Calculations on CuCo2O3 (space group R-3m) with r2SCAN+U yield a calculated E_g of 0.00 eV.

With HSE06 hybrid DFT, we obtain for full-Heusler Ba2HgPb a calculated E_g of 0.08 eV.

With r2SCAN meta-GGA, we obtain for hexagonal Hf2Co9Si8 (space group #191) a calculated E_g of 0.00 eV.

Calculations on trigonal rubidium aluminium tungstate (RbAlW2O8) (space group #164) with DD-r2SCANH with spin-orbit coupling yield a calculated E_g of 8.38 eV.